Computed values

Task: estimate the GGA-PBE result for a (110)-oriented zinc-blende AlAs surface (6.1 Å film).
Answer: EA 5.02 eV
Experimentally, AlAs (F-43m) has an electron affinity of 3.5 eV (300 K).

Q: What does GGA-PBEsol give for a (100)-oriented tetragonal TiBrCl surface (space group P4/nmm) (11.5 Å film)?
A: The EA is 3.98 eV.

Task: estimate the GGA-PBEsol result for a (112̄0)-oriented rhombohedral CdZnS₂ surface (space group R3m) (11.8 Å film).
Answer: EA 4.19 eV

Task: estimate the r2SCAN+rVV10 result for a (100)-oriented monoclinic GeSiN₂O surface (space group P2₁) (9.6 Å film).
Answer: EA 3.62 eV

Q: What does PBEsol+D3 give for a (100)-oriented tetragonal AlB₂N₃ surface (space group I4̄m2) (5.4 Å film)?
A: The EA is 3.80 eV.

Q: What does revTPSS give for a (112̄0)-oriented rhombohedral BaSrF₄ surface (space group R3̄m) (4.3 Å film)?
A: The EA is 0.87 eV.

Task: estimate the GGA-PBE result for the (110) surface of SnGe (space group F-43m) (6.6 Å film, hydrogen-capped).
Answer: EA 3.83 eV

Q: What does r²SCAN give for the (11-20) surface of Al3NPAs (space group P3m1) (3.7 Å film)?
A: The EA is 3.67 eV.

Q: What does BLYP give for a (001)-oriented theta-Al₂O₃ surface (16.5 Å film)?
A: The EA is 3.51 eV.
Experimentally, Al2O3 (amorphous) has an electron affinity of 3 eV.

Q: What does r2SCAN+rVV10 give for a 2D slab of rhombohedral HfZrN₂Cl₂ (space group R3m) (3 layers) (remark: doubtful)?
A: The EA is 4.61 eV.

Task: estimate the GGA-PBE result for a (112̄0)-oriented wurtzite GaP surface (11.6 Å film).
Answer: EA 3.89 eV
Measurements on GaP (zincblende, F-43m) find an electron affinity of 3.8 eV (298 K).

Q: What does rev-vdW-DF2 give for a 2D slab of monoclinic NbWReS₆ (space group Cm) (1 layer)?
A: The EA is 4.52 eV.

Task: estimate the GGA-PBE result for the (001) surface of Ge (space group P43212) (5.4 Å film, hydrogen-capped).
Answer: EA 3.44 eV

Q: What does DFT-LDA give for a 2D slab of orthorhombic WMoS₄ (space group Pmma) (2 layers)?
A: The EA is 4.46 eV.

Task: estimate the rev-vdW-DF2 result for a 2D slab of monoclinic WMoS₃Te (space group Pm) (1 layer) (remark: doubtful).
Answer: EA 4.56 eV

Task: estimate the r²SCAN result for a 2D slab of rhombohedral W₄SeS₇ (space group R3m) (1 layer) (remark: doubtful).
Answer: EA 3.91 eV

Task: estimate the rev-vdW-DF2 result for a 2D slab of monoclinic W₂S₃Se (space group Cm) (1 layer) (remark: doubtful).
Answer: EA 3.75 eV

Q: What does RPBE give for a (101̄0)-oriented wurtzite InN surface (space group P6₃mc) (12.4 Å film)?
A: The EA is 4.54 eV.
In the lab, InN (P63mc) shows an electron affinity of 5.8 eV (approximate).

Q: What does GGA-PBE give for a (112̄0)-oriented rhombohedral In₂PSb surface (space group R3m) (4.4 Å film)?
A: The EA is 3.57 eV.

Q: What does DFT-LDA give for a (112̄0)-oriented rhombohedral MgSiN₂ surface (space group R3̄m) (4.2 Å film)?
A: The EA is 3.75 eV.

Task: estimate the PBE+D3(BJ) result for a 2D slab of orthorhombic ZrTi₃N₄Cl₄ (space group Cmm2) (2 layers) (remark: doubtful).
Answer: EA 6.05 eV

Q: What does GGA-PBE give for a (112̄0)-oriented rhombohedral CdMnS₂ surface (space group R3m) (6.1 Å film) (remark: not the ground state)?
A: The EA is 4.40 eV.

Q: What does LAK give for a (0001)-oriented rhombohedral Ag₃AuS₂ surface (space group R32) (5.5 Å film)?
A: The EA is 4.82 eV.

Task: estimate the SCAN result for a (101̄0)-oriented wurtzite SiGe surface (13.6 Å film, hydrogen-capped).
Answer: EA 3.60 eV